Calculated properties

Compound, System, Functional, Remark, Result
reaction Pt(CH3)2(cod)(g) → Pt(s) + 11/2 C(s) + 9/2 CH4(g), "cod: 1,5-cyclooctadiene", RPBE//rev-vdW-DF2, "this method missed its lab check, putting depositions too far uphill", "electronic energy of reaction -4.20 eV; ΔG_rxn (200 °C, each gas at 1 bar) -6.66 eV; ΔG_rxn (300 °C, each gas at 1 bar) -7.12 eV; ΔG_rxn (400 °C, each gas at 1 bar) -7.56 eV"
non-crystalline Hf2Si2O5N2, "reaction Si-N + HBr → Si-Br + H-N of one molecule with one Si-N bond, at one 1.78 Å bond picked for a low transition state, with the attacked Si bonded to 2 O and 2 N, and the leaving N to 1 Si and 3 Hf at angles of 98°, 112° and 136° to the bond, in the product", r²SCAN+rVV10, a learned potential made the glass; other bonds change too, interatomic distance from the attacked Si center to the leaving-group N 3.35 angstrom; Si–Br distance (attacked atom to the molecule's Br) 2.19 angstrom; internuclear distance r from the transferred H to the Br of the attacking molecule 2.25 angstrom; r(leaving N···transferred H) 1.03 angstrom